Computed values

According to r2SCAN+rVV10, Cu3TeS (P21/m) has a R at λ = 450 nm of 29 %, a R at λ = 550 nm of 20 %, a R at λ = 633 nm of 17 % and a R at λ = 650 nm of 21 %.
According to r2SCAN, Ti4AgIn3 (I4/mmm) has a R at λ = 450 nm of 48 %, a R at λ = 550 nm of 50 %, a R at λ = 633 nm of 53 % and a R at λ = 650 nm of 53 %.
At the r2SCAN level, PdCu2Au3In3 (P-62m) shows a R at λ = 450 nm of 60 %, a R at λ = 550 nm of 60 %, a R at λ = 633 nm of 77 % and a R at λ = 650 nm of 78 %.
At the r2SCAN level, Y2IrPt3Al4 (P-4m2) shows a R at λ = 450 nm of 49 %, a R at λ = 550 nm of 54 %, a R at λ = 633 nm of 57 % and a R at λ = 650 nm of 57 %.
According to r2SCAN, Pd5In2Al (Pbam) has a R at λ = 450 nm of 50 %, a R at λ = 550 nm of 56 %, a R at λ = 633 nm of 64 % and a R at λ = 650 nm of 65 %.
At the r2SCAN level, Sr2Ag3Ga4Al (P-4m2) shows a R at λ = 450 nm of 48 %, a R at λ = 550 nm of 60 %, a R at λ = 633 nm of 63 % and a R at λ = 650 nm of 63 %.
At the r2SCAN level, La2Ru2Zn15 (R-3m) shows a R at λ = 450 nm of 57 %, a R at λ = 550 nm of 64 %, a R at λ = 633 nm of 67 % and a R at λ = 650 nm of 67 %.
According to r2SCAN, Yb3GaC (Pm-3m) has a R at λ = 450 nm of 37 %, a R at λ = 550 nm of 36 %, a R at λ = 633 nm of 39 % and a R at λ = 650 nm of 38 %.
According to r2SCAN, La2Zn3Ga4Al (P-4m2) has a R at λ = 450 nm of 57 %, a R at λ = 550 nm of 58 %, a R at λ = 633 nm of 57 % and a R at λ = 650 nm of 57 %.
At the r2SCAN+rVV10 level, Ba2Au4BiSb3 (P-4m2) shows a R at λ = 450 nm of 49 %, a R at λ = 550 nm of 50 %, a R at λ = 633 nm of 49 % and a R at λ = 650 nm of 49 %.
According to r2SCAN, Mg5Pt6In (Immm) has a R at λ = 450 nm of 57 %, a R at λ = 550 nm of 57 %, a R at λ = 633 nm of 60 % and a R at λ = 650 nm of 61 %.
At the r2SCAN level, Mg5MoRh6 (Immm) shows a R at λ = 450 nm of 62 %, a R at λ = 550 nm of 60 %, a R at λ = 633 nm of 58 % and a R at λ = 650 nm of 58 %.
According to r2SCAN, Y2PdGe3 (Fmmm) has a R at λ = 450 nm of 48 %, a R at λ = 550 nm of 51 %, a R at λ = 633 nm of 50 % and a R at λ = 650 nm of 50 %.
At the r2SCAN level, Zr3NiPt2Zn3 (P-62m) shows a R at λ = 450 nm of 54 %, a R at λ = 550 nm of 59 %, a R at λ = 633 nm of 60 % and a R at λ = 650 nm of 60 %.
At the r2SCAN level, Ag3GaAl6 (P-3m1) shows a R at λ = 450 nm of 84 %, a R at λ = 550 nm of 82 %, a R at λ = 633 nm of 83 % and a R at λ = 650 nm of 83 %.
At the r2SCAN level, La3Ni3Ge (C2/m) shows a R at λ = 450 nm of 54 %, a R at λ = 550 nm of 54 %, a R at λ = 633 nm of 58 % and a R at λ = 650 nm of 58 %.